Calculated properties

In experiments on unstrained BaAl2O4 (P63), the band gap is 5.8 eV (approximate).
Q: What does B1WC give for BaAl2O4 (barium aluminate) in P6_322 ([0001] axis strained uniaxially by +1.5%)?
A: The calculated VBM–CBM gap is 5.47 eV.

Q: What does HSE06 give for CsMgZn3As3 in Pmm2 (fixed CsCdZn3As3 cell)?
A: The calculated VBM–CBM gap is 0.99 eV.

Q: What does HSE06 give for BaSr3Hg4In4 in Pm (fixed BaSr3Zn4In4 cell)?
A: The calculated VBM–CBM gap is 0.00 eV.

Q: What does WC give for BaHfAs2O8 in P-3?
A: The calculated VBM–CBM gap is 4.23 eV.

Task: estimate the r²SCAN result for CaHfCu4Al2 in P-6m2.
Answer: calculated VBM–CBM gap 0.00 eV

Q: What does HSEsol give for WTi3Si4 in Pmm2?
A: The calculated VBM–CBM gap is 0.00 eV.

Task: estimate the HISS result for Sc4As3S in Cmmm (+2% biaxial strain in the (001) plane, other dimensions held).
Answer: calculated VBM–CBM gap 0.00 eV

Task: estimate the PBEsol result for ordered Cs0.5Rb0.5Te in Pmc2_1 (+2% isotropic strain within the (001) plane).
Answer: calculated VBM–CBM gap 1.05 eV

Q: What does OFR2 give for MgHfAg4 in Cmmm (at 6 GPa)?
A: The calculated VBM–CBM gap is 0.00 eV.

Task: estimate the PBEsol result for Ag2ZnIn2Se4S in Cm.
Answer: calculated VBM–CBM gap 0.00 eV

Q: What does r²SCAN0 give for LiZn2GaS4 in I-42m (at 5 GPa)?
A: The calculated VBM–CBM gap is 5.14 eV.

Task: estimate the HSE06 result for ordered CdS0.2Te0.8 in I-4m2.
Answer: calculated VBM–CBM gap 1.45 eV